Simulation summary

Compound; System; Theory; Distance between the Ti and Br atoms whose bond is broken in the reaction [Å]; Mayer bond order of the reaction's scissile Ti–Br bond; Separation of the germanium and bromine atoms between which the reaction forms a bond [Å]; Mayer bond order of the Ge–Br bond formed in the reaction
post-reaction complex of the abstraction TiBr₄ + GeH₃ → TiBr₃ + GeH₃Br in the gas phase; calculated as a doublet; ωB97X-D3(BJ); 2.58; 0.52; 2.37; 0.79